a-InGaZnO$_4$ (cooling rate 3 K/ps), O atom (bonded to 3 In; 3.00 Å from the defect) at interstitial H (charge +1; as a hydroxyl; nearest metals Zn at 2.4 Å, Zn at 2.5 Å, In at 2.6 Å, Ga at 2.9 Å and In at 3.0 Å) by DFT-r2SCAN (remark: not checked against measurements; a learned potential made the glass; includes a lasting rearrangement of the glass; without the cell's charged background, about 0.2 eV higher per unit of positive charge; with the core hole its sign may differ) => initial-state O 1s binding-energy shift (relative to its element's mean in the defect-free film) -0.52 eV, initial-state O 1s binding-energy shift (relative to the same atom without the defect) 0.04 eV